With ωB97X-D3(BJ), we obtain for the gas-phase ligand exchange via proton transfer ReCl₅ + (CH₃)₂NNH₂ → Re(CH₃N(CH₃)NH)Cl₄ + HCl a Re–N internuclear separation for the new bond in the first-listed product of 1.96 Å, a Mayer bond order of the new Re-N bond in the first product of 1.51, a partial atomic charge (Hirshfeld) on Re in product 1 of 0.46 e, an interatomic distance R(H-Cl) of the newly created bond in the second product of 1.28 Å and a MBO of the newly formed H–Cl bond in product 2 of 0.99.

With DD-PBE0 on HSE06 geometries, we obtain for a complex of a fluorine dopant on an oxygen site and a scandium dopant on a hafnium site in HfO₂ (space group Pca2₁) (charge -1, spin 1/2, on the O site with 3 Hf at a mean 2.10 Å, about C1 symmetry, nucleus: Hf with 7 O at 2.06 to 2.25 Å, 3.44 Å from the atom with the most spin) (remark: hardly checked against measurements for such a metal; this charge is never the stable one; the electron may be partly the host's own; the orbital term is left out, and may be large; the isotropic part lacks core polarization) an isotropic hyperfine coupling constant of ¹⁷⁷Hf of -9.06 MHz and a dipolar ¹⁷⁷Hf hyperfine coupling constant T (A∥ = a_iso + 2T) of 1.93 MHz.